MgAl2O4 (Cmcm)
functional: r2SCAN
energy difference ΔE with respect to the Fd-3m phase: 96.15 meV/atom